IrO4Rb4 [C2/m] was studied in vdW-DF-cx, where its total magnetic moment per atom equals 0.33 Bohr magnetons per atom.